## 3R-MoS2, Ge-for-Mo substitution
DFT-HSE06 results
closest germanium–sulfur distance, charge state 0: 2.40 angstrom
Ge displacement from the ideal lattice site, charge state 0: 0.01 angstrom
closest germanium–sulfur distance, charge state -1: 2.38 angstrom
Ge displacement from the ideal lattice site, charge state -1: 0.01 angstrom
closest germanium–sulfur distance, charge state -2: 2.40 angstrom
Ge displacement from the ideal lattice site, charge state -2: 0.00 angstrom

## CdI2-type HfS2, Ge-for-Hf substitution
DFT-HSE06 results
closest germanium–sulfur distance, charge state +2: 2.21 angstrom
Ge displacement from the ideal lattice site, charge state +2: 0.79 angstrom
closest germanium–sulfur distance, charge state 0: 2.41 angstrom
Ge displacement from the ideal lattice site, charge state 0: 0.01 angstrom
closest germanium–sulfur distance, charge state -1: 2.48 angstrom
Ge displacement from the ideal lattice site, charge state -1: 0.01 angstrom

## greenockite (CdS), Ge-for-Cd substitution
DFT-HSE06 results
closest germanium–sulfur distance, charge state +2: 2.25 angstrom
Ge displacement from the ideal lattice site, charge state +2: 0.01 angstrom